DFT results

When Br on As's site in zinc-blende GaAs (F-43m) (charge +2, no free-carrier scattering, 1e20 defects/cm³) is calculated with HSE06 (partly with r2SCAN force constants) + T-matrix and Boltzmann transport (remark: the same calculation in r2SCAN missed its lab check on dopants that give free carriers; the defect's scattering is probably a little low), the average phonon-defect relaxation rate 1/τ at 0.5 THz, force-constant change only is 0.055 ns⁻¹, the average phonon-defect relaxation rate 1/τ at 1 THz, force-constant change only is 1.1 ns⁻¹, the average phonon-defect relaxation rate 1/τ at 1.5 THz, force-constant change only is 9.7 ns⁻¹, the average phonon-defect relaxation rate 1/τ at 2 THz, force-constant change only is 44 ns⁻¹, the average phonon-defect relaxation rate 1/τ at 3 THz, force-constant change only is 64 ns⁻¹ and the average phonon-defect relaxation rate 1/τ at 4 THz, force-constant change only is 97 ns⁻¹.